Within a mean-field microkinetic model on rev-vdW-DF2 (worse than guessing on published processes), atomic layer deposition (thermal) of copper on Cu(111) from Cu(hfac)2 and then SiH(CH₃)₃ (doses: 10 Pa for 2 s then 100 Pa for 10 s, with 5 s purges, hfac: hexafluoroacetylacetonate) (remark: this model missed its lab check; the precursor already loosens a ligand as it lands; the model has no sink for the precursor's carbon, so any that stays limits growth; no sign that the precursor is stable; rests on which adsorbates are assumed to crowd each other) is found to have a maximum ALD window temperature in a 50–400 °C scan of 100 °C.
thermal ALD cycle Ir(CH₂CHCH₂)(CO)₃/purge/O₃/purge/H₂/purge for Ir growth on Ir(111) (doses: 10 Pa for 2 s then 100 Pa for 10 s then 100 Pa for 10 s, with 5 s purges) was studied in a mean-field microkinetic model on rev-vdW-DF2 (worse than guessing on published processes) (remark: this model missed its lab check; the model has no sink for the precursor's carbon, so any that stays limits growth; no sign that the precursor is stable; rests on which adsorbates are assumed to crowd each other; the precursor may go on decomposing, so the real window may end far lower; the film may be impure; the window has gaps; near this end, growth that counts as self-limited may still rise with the dose), where its maximum ALD window temperature in a 50–400 °C scan equals 250 °C.
thermal rhodium ALD on Rh(100) with CpRh(ethylene)2 pulsed first and O₂ second (doses: 10 Pa for 2 s then 100 Pa for 10 s, with 5 s purges) was studied in a mean-field microkinetic model on RPBE//rev-vdW-DF2 (worse than guessing on published processes) (remark: this model missed its lab check; the precursor already loosens a ligand as it lands; the model has no sink for the precursor's carbon, so any that stays limits growth; no sign that the precursor is stable; saturation is unsure, as dense layers rebuild the surface; near this end, the outcome rests on a by-product's vapour pressure, which is very unsure), where its maximum ALD window temperature in a 50–400 °C scan equals 375 °C.
thermal ALD of NiSi on Ni/Si-terminated NiSi(010) (axes b < a < c) from NiCl2, then SiH2Cl2 (doses: 10 Pa for 2 s then 100 Pa for 10 s, with 5 s purges) was studied in a mean-field microkinetic model on rev-vdW-DF2 (worse than guessing on published processes) (remark: this model missed its lab check; growth may be false or begin too cold, as the functionals may put it too far downhill; growth from the precursor alone may be false; some by-products' volatility is assumed; saturation is unsure, as dense layers rebuild the surface; rests on which adsorbates are assumed to crowd each other; the precursor would condense; the film may be impure; a dose's limit may be the assumed depth at some temperatures; near this end, the deposit may be partly another silicide or the metal; near this end, growth may be false, as a reactant would probably just condense), where its maximum ALD window temperature in a 50–400 °C scan equals 275 °C.